{"formula": "Sr3Ru2O7", "sg": "I4/mmm", "xc": "DFT-PBE", "mean density of states in a window of roughly ±0.4 eV centred on EF [states/eV per atom]": 0.418, "spin polarisation near the Fermi level [%]": -22.17, "maximum atom-resolved spin moment [μB]": 0.971}
{"formula": "TiV4C3", "sg": "P63/mmc", "case": "at 5 GPa", "xc": "SCAN", "mean density of states in a window of roughly ±0.4 eV centred on EF [states/eV per atom]": 0.676}
{"formula": "Co6TiSiGe5", "sg": "P6mm", "xc": "MS2", "mean density of states in a window of roughly ±0.4 eV centred on EF [states/eV per atom]": 0.486, "spin polarisation near the Fermi level [%]": -5.04, "maximum atom-resolved spin moment [μB]": 0.451}
{"formula": "W2CrO9", "sg": "Cmmm", "case": "constrained to the W2MoO9 lattice", "xc": "DFT-PBE", "remark": "doubtful", "mean density of states in a window of roughly ±0.4 eV centred on EF [states/eV per atom]": 0.267}
{"formula": "GeSi3C3Sn", "sg": "P3m1", "case": "+1% biaxial strain in the (0001) plane", "xc": "GFN1-xTB (tight binding)", "mean density of states in a window of roughly ±0.4 eV centred on EF [states/eV per atom]": 0.116, "strain-induced change in total energy [meV/atom]": 3.140, "mean biaxial stress (tension positive) [GPa]": 3.505}
{"formula": "Ta6NbC7", "sg": "R-3m", "case": "at 9 GPa", "xc": "LAK", "mean density of states in a window of roughly ±0.4 eV centred on EF [states/eV per atom]": 0.294}
{"formula": "Ag11CuSn4", "sg": "Pmm2", "case": "(001)-plane biaxial strain: -1.2%", "xc": "DFT (LDA)", "remark": "doubtful: the k-mesh, or the interpolation on it, may be too coarse", "mean density of states in a window of roughly ±0.4 eV centred on EF [states/eV per atom]": 0.259}
{"formula": "Nb8Ni2SnSi", "sg": "P422", "xc": "RPBE", "mean density of states in a window of roughly ±0.4 eV centred on EF [states/eV per atom]": 0.859}
{"formula": "NbWMoC3", "sg": "P-6m2", "case": "P-6m2 atomic arrangement with 0% mixed pairs", "xc": "DFT-PBEsol", "mean density of states in a window of roughly ±0.4 eV centred on EF [states/eV per atom]": 0.366}
{"formula": "PbVCSn", "sg": "P3m1", "xc": "DFT-PBE", "mean density of states in a window of roughly ±0.4 eV centred on EF [states/eV per atom]": 0.632}
{"formula": "ZrPt3S4Se4", "sg": "P3m1", "xc": "DFT-PBE", "mean density of states in a window of roughly ±0.4 eV centred on EF [states/eV per atom]": 0.168}
{"formula": "WMoS4", "sg": "Pmn21", "xc": "PBE+D3(BJ)", "mean density of states in a window of roughly ±0.4 eV centred on EF [states/eV per atom]": 0.309}